PET-OMAD-S (machine-learned potential) gives rhombohedral Pt6Y2P (space group No. 166) a V/N of 17.1 Å3/atom. PBEsol predicts that orthorhombic Al7Au16Ge (space group No. 69) (near configuration) has a density of states N(E) averaged over approximately E_F ± 0.4 eV of 0.252 states/eV per atom. r2SCAN predicts that neutral interstitial F in tetragonal Ta2CaBaO6 (space group No. 123) (30-atom supercell) has a maximum displacement of a host atom from its unrelaxed position of 0.381 angstrom. PBEsol+SOC predicts that a Se atom occupying a F lattice site in orthorhombic K3H2F (space group No. 71) (1 out of 5) (remark: doubtful: the moment doesn't fit the electron count, so bands are partly filled on this k-mesh) has a M_tot per cell of 0.678 μB, a maximum atom-resolved spin moment of 0.242 μB and a largest magnitude of the atomic orbital moment μ_L of 0.046 μB. PBEsol predicts that a Ta atom occupying a Nb lattice site in palmierite-type Nb2Ba3O8 (1 out of 4) has an energy of substitution of -0.39 eV. BEEF-vdW predicts that a Ga atom occupying an Al lattice site in tetragonal AlPd9Ti2 (space group No. 123) (1 out of 4) has a density of states N(E) averaged over approximately E_F ± 0.4 eV of 0.475 states/eV per atom. r2SCAN gives a neutral Cu vacancy defect (site 2 of 3) in tetragonal Cu5S4 (space group No. 121) (36-atom supercell) a density of states N(E) averaged over approximately E_F ± 0.4 eV of 0.664 states/eV per atom. PBEsol predicts that an As atom occupying a Se lattice site in tetragonal Ga2Se2Te (space group No. 109) (1 out of 12) has an energy of substitution of 1.53 eV. PBEsol gives a (11-20) slab of rhombohedral ordered AlP0.5As0.5 (space group No. 166) (9.0 Å thin film) a γ_surf of 0.90 J m-2. LDA gives a 2D sheet of orthorhombic AlInS3 (space group No. 36) (2-layer stack) a CBM depth below vacuum of 4.93 eV. rev-vdW-DF2 gives a Sr atom occupying a Ta lattice site in cubic AlCo2Ta (space group No. 225) (1 out of 8) a density of states N(E) averaged over approximately E_F ± 0.4 eV of 0.605 states/eV per atom, a degree of spin polarisation around E_F of 9.63 %, a M_tot per cell of 12.19 μB and a maximum atom-resolved spin moment of 0.870 μB. PBEsol predicts that Sn5Ge6Si5 (space group P3m1) has a density of states N(E) averaged over approximately E_F ± 0.4 eV of 0.139 states/eV per atom. HSE06 gives a (100) slab of tetragonal CoRuCaSi2 (space group No. 119) (6.0 Å thin film) a theoretical bandgap energy of 0.00 eV. rVV10 predicts that a neutral Se vacancy defect (site 3 of 3) in trigonal Sn2HfSe6 (space group No. 164) (relative to the pure elements, supercell of 36 atoms) has a formation energy of 0.97 eV. MACE-MPA-0 (machine-learned potential) predicts that triclinic Au4SiGeO6 (space group No. 1) (remark: doubtful: it relaxed to a cell whose proportions differ from the given one's by over 8%) has a polycrystalline shear modulus in the Voigt-Reuss-Hill approximation of 17.14 GPa, an aggregate Young's modulus Y (VRH) of 47.04 GPa, a maximum zone-centre vibrational frequency of the computational cell of 939.9 1/cm, an Au2GeO3–Au2SiO3 mixing energy (Cc endmembers as reference) of 3.284 meV atom⁻¹, a Poisson's ratio (Voigt–Reuss–Hill average) of 0.372 and a longitudinal sound speed in the polycrystalline material of 3.115 km/s. PBEsol gives tetragonal PbCa7O4Po4 (space group No. 121) an electron band mass of 0.36 mₑ. PBEsol predicts that a neutral Cu vacancy defect (next to 2 Cu and 10 Pt) in triclinic CuPt2 (space group No. 2) (36-site supercell, μ_Pt at the Pt-rich limit) has a formation energy of 1.08 eV. r2SCAN gives a Ru atom occupying a Fe lattice site in trigonal Ni4CoFe (space group No. 156) (Ru doping level: 25%) a density of states N(E) averaged over approximately E_F ± 0.4 eV of 1.054 states/eV per atom, a degree of spin polarisation around E_F of -68.89 %, a M_tot per cell of 28.77 μB and a maximum atom-resolved spin moment of 2.893 μB. rSCAN gives tetragonal NaCsPo (space group No. 129) an orientationally averaged effective hole mass (harmonic average) of 0.828 mₑ. vdW-DF-C09 gives a neutral P interstitial in Al4P3As (space group Amm2) (32-atom cell) a theoretical widest band gap in the vicinity of the Fermi level of 0.205 eV and a theoretical HOMO-LUMO gap of 0.000 eV. r2SCAN predicts that a (001) slab of tetragonal Al8Ti (space group No. 139) (3.9 Å thin film) (remark: doubtful) has a density of states N(E) averaged over approximately E_F ± 0.2 eV of 0.549 states/eV per atom. SevenNet-0 (machine-learned potential) gives a Cd atom occupying an Al lattice site (site 2 of 4) in rhombohedral Zr2HfAl4C6 (space group No. 160) (1 out of 16) an energy of substitution of 2.94 eV. HSE06 gives CaAuAgIn (space group F-43m) a theoretical bandgap energy of 0.00 eV. HSE06 predicts that the (110) surface of RbAgC2 (space group P4/mmm) (18.9 Å film) has a CBM depth below vacuum of 2.11 eV. PBEsol predicts that tetragonal RhLaMgSi2 (space group No. 119) (remark: without LO-TO splitting) has a highest Γ-point phonon frequency of 378 1/cm. PBEsol predicts that a (001) slab of orthorhombic BiPdCuSe3 (space group No. 19) (6.7 Å thin film) has a γ_surf of 0.29 J m-2. PBEsol gives a (110) slab of monoclinic Sc6As2S (space group No. 12) (10.6 Å thin film) a work function of 3.41 eV. r2SCAN+SOC predicts that orthorhombic ordered Sc2In0.5Ga0.5 (space group No. 38) has a density of states N(E) averaged over approximately E_F ± 0.4 eV of 1.114 states/eV per atom. PBEsol+DMFT gives a (100) slab of tetragonal MoNbO4 (space group No. 119) (6.0 Å thin film) a largest persistent d-electron local moment in the paramagnet of 1.004 μB, a largest unscreened (instantaneous) d-shell local moment of 1.897 μB and a quasi-particle mass in units of the bare band mass of 1.953. HSE06 gives trigonal ZrAgKF6 (space group No. 149) an a-axis length of 6.112 angstrom and a cell parameter along the c axis of 5.365 angstrom. r2SCAN gives the (100) surface of ScCo2BSi (space group I4mm) (7.2 Å film) an average distance from each atom to its closest neighbor of 2.139 angstrom, a z_max − z_min of the slab's atomic positions of 5.711 angstrom and a minimum interatomic distance of 1.934 angstrom. MACE-MPA-0 (machine-learned potential) gives a neutral Pd vacancy defect in tetragonal PdCs2H2 (space group No. 139) (relative to the pure elements, supercell of 25 atoms) a formation energy of 0.77 eV.